DFT results

Formula; Symmetry; System; Method; ⟨dNN⟩ [Å]; Distance from tin to the closest atom in its first coordination shell [Å]; First-shell Sn bond distance (max.) [Å]
Mo6SnPb; #200; ε_biax = +1.5% in the (001) plane, all other strains zero; DFT-r2SCAN; 2.627; 2.867; 2.896